{"compound": "Mo2WNbS8", "space_group": "Pmm2, #25", "system": "Sb_Mo center (site 1 of 2), site fraction 1/4", "method": "r²SCAN", "DOS within ~0.4 eV of E_F [states/eV per atom]": 0.184}
{"compound": "WMo2C3", "space_group": "R32, #155", "method": "optB86b-vdW", "DOS within ~0.4 eV of E_F [states/eV per atom]": 0.202, "mixing enthalpy with respect to P-6m2 WC and P-6m2 MoC [meV/atom]": -0.372}
{"compound": "Ti3Se4Te2", "space_group": "P-3m1, #164", "system": "Sb_Te center, site fraction 1/8", "method": "GGA-PBEsol", "DOS within ~0.4 eV of E_F [states/eV per atom]": 0.432}
{"compound": "ZrTi2N3", "space_group": "P-3m1", "system": "neutral Ti vacancy, 24-atom cell", "method": "PBE+rVV10L", "DOS within ~0.4 eV of E_F [states/eV per atom]": 0.354}
{"compound": "RuCo3", "space_group": "P63/mmc, #194", "system": "Pd_Ru center, site fraction 1/6", "method": "GGA-PBEsol", "DOS within ~0.4 eV of E_F [states/eV per atom]": 1.436, "spin polarization P close to the Fermi level [%]": 7.69, "net spin magnetic moment per cell [Bohr magnetons]": 19.83, "largest atomic spin magnetic moment [Bohr magnetons]": 1.169}
{"compound": "GaInNAs", "space_group": "R3m, #160", "method": "PBE+D3(BJ)", "remark": "doubtful", "DOS within ~0.4 eV of E_F [states/eV per atom]": 0.091}
{"compound": "ordered NbSe1.5Te0.5", "space_group": "P3m1, #156", "system": "Sb_Se center (site 1 of 3), +1% equibiaxial strain parallel to (0001), Sb doping level 16.7%", "method": "LDA", "DOS within ~0.4 eV of E_F [states/eV per atom]": 0.776}
{"compound": "WSiC2", "space_group": "P3m1, #156", "system": "B_C center (next to 4 Si), site fraction 1/16", "method": "LAK", "DOS within ~0.4 eV of E_F [states/eV per atom]": 0.254}
{"compound": "PdSeS", "space_group": "P21/c, #14", "system": "neutral V_Pd center (next to 4 S), supercell size: 24 atoms", "method": "GGA-PBEsol", "DOS within ~0.4 eV of E_F [states/eV per atom]": 0.276}
{"compound": "Co2NiS4", "space_group": "I41/amd, #141", "system": "Mg_Co center, site fraction 1/8", "method": "r²SCAN", "DOS within ~0.4 eV of E_F [states/eV per atom]": 0.606}
{"compound": "WNbS2Se2", "space_group": "P-6m2, #187", "system": "vanadium incorporated on the niobium sublattice, site fraction 1/4", "method": "PBE+D3(BJ)", "DOS within ~0.4 eV of E_F [states/eV per atom]": 0.363, "spin polarization P close to the Fermi level [%]": -4.25, "net spin magnetic moment per cell [Bohr magnetons]": 1.872, "largest atomic spin magnetic moment [Bohr magnetons]": 0.839}
{"compound": "AuTh", "space_group": "Cmcm, #63", "system": "neutral H_i center, biaxial ε_∥ = +1.5% on (001), 24 atoms/cell", "method": "GGA-PBEsol", "DOS within ~0.4 eV of E_F [states/eV per atom]": 0.947}
{"compound": "Fe2CrTiS4", "space_group": "P2/m, #10", "method": "GGA-PBE", "DOS within ~0.4 eV of E_F [states/eV per atom]": 0.698, "largest atomic spin magnetic moment [Bohr magnetons]": 2.790, "mixing enthalpy with respect to P-3m1 TiFeS2 and P-3m1 CrFeS2 [meV/atom]": -0.640}
{"compound": "NiPtSi2", "space_group": "P4mm, #99", "system": "neutral V_Si center (next to 2 Ni, 4 Pt and 4 Si), supercell size: 32 atoms", "method": "LDA", "DOS within ~0.4 eV of E_F [states/eV per atom]": 0.187}
{"compound": "ZrW3S8", "space_group": "P-6m2, #187", "system": "Cl_S center (site 1 of 4), site fraction 1/24", "method": "GFN1-xTB (tight binding)", "DOS within ~0.4 eV of E_F [states/eV per atom]": 0.186}
{"compound": "AlNb2C MAX phase", "space_group": "P63/mmc, #194", "system": "neutral V_Al center, supercell size: 32 atoms", "method": "r²SCAN", "DOS within ~0.4 eV of E_F [states/eV per atom]": 0.430}
{"compound": "Mo2WTaSi8", "space_group": "Pmmm, #47", "system": "neutral O_i center, supercell size: 24 atoms", "method": "GGA-PBEsol", "DOS within ~0.4 eV of E_F [states/eV per atom]": 0.203}
{"compound": "Ta2NbC3", "space_group": "P-3m1", "method": "LDA", "DOS within ~0.4 eV of E_F [states/eV per atom]": 0.328}
{"compound": "ordered Hf0.75Ti0.25C", "space_group": "Pm-3m, #221", "system": "B_C center (next to 4 Hf and 2 Ti), site fraction 1/16", "method": "r²SCAN", "DOS within ~0.4 eV of E_F [states/eV per atom]": 0.151}
{"compound": "Ag5Li3", "space_group": "P3m1, #156", "system": "Zn_Ag center (site 4 of 5), 20% Zn doping", "method": "WC", "DOS within ~0.4 eV of E_F [states/eV per atom]": 0.329}
{"compound": "TaTiSi4", "space_group": "C2, #5", "system": "Sc_Ti center, site fraction 1/5", "method": "GGA-PBEsol", "DOS within ~0.4 eV of E_F [states/eV per atom]": 0.378}
{"compound": "HfGa2-type Al2Ti", "system": "Si_Al center (next to 6 Al and 6 Ti), site fraction 1/16", "method": "GGA-PBEsol", "DOS within ~0.4 eV of E_F [states/eV per atom]": 0.451}
{"compound": "ZrHf2CN2", "space_group": "P3m1, #156", "system": "S_C center, site fraction 1/4", "method": "GGA-PBE", "DOS within ~0.4 eV of E_F [states/eV per atom]": 0.275}
{"compound": "NbSiC2", "space_group": "P63mc", "method": "BLYP", "DOS within ~0.4 eV of E_F [states/eV per atom]": 0.419}